sapphire (alumina), complex formed by a F-on-O substitution and a Mg-on-Al substitution (FO–MgAl), charge -1, spin 1/2, about C1 symmetry, nucleus: O with 4 Al at 1.86 to 1.99 Å, 1.9 Å from the atom with the most spin / r2SCAN on HSE06 geometries (remark: this charge is never the stable one) / ¹⁷O quadrupole coupling constant: 2.35 MHz / N↑ − N↓ in the atom's Voronoi cell: 0.028 electrons
monoclinic HfO2 in P21/c, C on O's site next to Ti on Hf's site, charge +1, spin 1/2, on the O site with 3 Hf at a mean 2.08 Å, about C1 symmetry, nucleus: O with 1 C at 1.39 Å, 1 Ti at 2.06 Å and 2 Hf at 2.34 to 2.56 Å, 1.39 Å from the atom with the most spin / r2SCAN on HSE06 geometries (remark: this charge is never the stable one) / ¹⁷O quadrupole coupling constant: -6.98 MHz / N↑ − N↓ in the atom's Voronoi cell: 0.105 electrons